[r2SCAN meta-GGA] wurtzite gallium monoarsenide (P6₃mc): electron density of states mass = 0.062 m_e, effective density of conduction states at 300 K = 3.9e+17 per cm³, distance to the next conduction band = 0.04 eV, hole mass = 0.55 m_e, hole density of states mass = 0.87 m_e, effective density of valence states at 300 K = 2e+19 per cm³; vs experimental value: GaAs (F-43m): hole mass 0.51 m_e (300 K)
[r2SCAN+rVV10] C16H10F2O3 (P-1): electron density of states mass = 5.9 m_e, effective density of conduction states at 300 K = 3.6e+20 per cm³, distance to the next conduction band = 0.32 eV, hole mass = 4.4 m_e, hole density of states mass = 4.2 m_e, effective density of valence states at 300 K = 2.1e+20 per cm³
[r2SCAN+rVV10] Rb₂PtBr₄ (I4/mmm): electron density of states mass = 2.4 m_e, effective density of conduction states at 300 K = 9.1e+19 per cm³, distance to the next conduction band = 3.34 eV, hole mass = 8.1 m_e, hole density of states mass = 9.4 m_e, effective density of valence states at 300 K = 7.3e+20 per cm³
[r2SCAN meta-GGA] Gd3SbO3 (C2/m): electron density of states mass = 3.4 m_e, effective density of conduction states at 300 K = 1.6e+20 per cm³, distance to the next conduction band of its spin = 0.03 eV, hole mass = 0.38 m_e, hole density of states mass = 1.8 m_e, effective density of valence states at 300 K = 5.9e+19 per cm³
[r2SCAN meta-GGA] PdSc₂NpO₈ (Cmmm): electron density of states mass = 1.4 m_e, effective density of conduction states at 300 K = 4.2e+19 per cm³, distance to the next conduction band of its spin = 0.20 eV, hole mass = 2.2 m_e, hole density of states mass = 2.4 m_e, effective density of valence states at 300 K = 9.2e+19 per cm³
[r2SCAN meta-GGA] LiAgMgCl₄ (Imma): electron density of states mass = 0.40 m_e, effective density of conduction states at 300 K = 6.3e+18 per cm³, distance to the next conduction band = 1.20 eV, hole mass = 2.1 m_e, hole density of states mass = 3.1 m_e, effective density of valence states at 300 K = 1.3e+20 per cm³
[r2SCAN meta-GGA] scheelite-type rubidium perrhenate: electron density of states mass = 3.1 m_e, effective density of conduction states at 300 K = 1.4e+20 per cm³, distance to the next conduction band = 0.05 eV, hole mass = 10 m_e, hole density of states mass = 18 m_e, effective density of valence states at 300 K = 1.9e+21 per cm³
[r2SCAN+rVV10] RaGdAgS₃ (C2/m): electron density of states mass = 0.54 m_e, effective density of conduction states at 300 K = 1e+19 per cm³, distance to the next conduction band of its spin = 0.45 eV, hole mass = 0.83 m_e, hole density of states mass = 1.4 m_e, effective density of valence states at 300 K = 4.2e+19 per cm³
[r2SCAN meta-GGA] barium nitridoborate (Immm): electron density of states mass = 1.9 m_e, effective density of conduction states at 300 K = 6.7e+19 per cm³, distance to the next conduction band = 1.52 eV, hole mass = 1.1 m_e, hole density of states mass = 1.8 m_e, effective density of valence states at 300 K = 6e+19 per cm³
[r2SCAN+rVV10] FrCeSe₂ (R3̄m): electron density of states mass = 4.0 m_e, effective density of conduction states at 300 K = 2e+20 per cm³, distance to the next conduction band of its spin = 0.00 eV, hole density of states mass = 26 m_e, effective density of valence states at 300 K = 3.2e+21 per cm³, distance to the next valence band of its spin = 1.53 eV
[r2SCAN+rVV10] Ba₂OS (Cmc2₁): electron density of states mass = 0.55 m_e, effective density of conduction states at 300 K = 1e+19 per cm³, distance to the next conduction band = 1.10 eV, hole mass = 4.1 m_e, hole density of states mass = 6.5 m_e, effective density of valence states at 300 K = 4.1e+20 per cm³
[r2SCAN meta-GGA] K₄CaUSi₄O₁₄ (P4̄n2): electron density of states mass = 30 m_e, effective density of conduction states at 300 K = 4.2e+21 per cm³, distance to the next conduction band = 0.00 eV, hole mass = 18 m_e, hole density of states mass = 18 m_e, effective density of valence states at 300 K = 1.9e+21 per cm³